[WC] LiYS2 (P-3m1): formation energy = -1.88 eV/atom
[DFT-LDA] rhombohedral Pb3CdSTe3 (R3m): volume = 28.6 Å³/atom
[r2SCAN meta-GGA] TaRe3 (P4/nmm): volume = 15.5 Å³/atom
[r2SCAN+rVV10] tetragonal GeTe2 (I4/mmm), lattice parameters set to SnTe2 values: lowest optical phonon at the zone centre (negative if imaginary) = -105.7 cm⁻¹
[DFT-LDA] trigonal Tl3In5S4 (P3m1) (remark: doubtful: it includes the strain energy of another functional's geometry): energy of mixing from In2S and Tl2S in the P-3m1 structure = -0.640 meV/atom
[PBEsol+SOC] cubic MgLaCu2 (Fm-3m): density of states within about 0.2 eV of the Fermi level = 0.808 states/eV per atom
[HSE06 hybrid DFT] trigonal Rh3Ag2Sb (P-3m1): volume = 15.7 Å³/atom
[r2SCAN meta-GGA] monoclinic PbCd4TeSe4 (Cm): formation energy = -0.64 eV/atom